DFT results

Mg2Zn3O5 (space group I4/mmm) | MACE-MPA-0 (machine-learned potential) | volume 10.0 A^3/atom
Ba4Ge2SeS7 (space group P1) | HISS | volume 28.3 A^3/atom
LaRh2Si2C (space group I4/mmm) | DFT-LDA | volume 15.7 A^3/atom
Rh2PtNiAl4 (space group R-3m) | HSE06 hybrid DFT | volume 13.1 A^3/atom